We ran r2SCAN+rVV10 on an aluminum substitutional on nickel (8-fold site) in Ni5Si3 (No. 193) (1-in-20 replacement) and found that its substitution energy is 1.46 eV.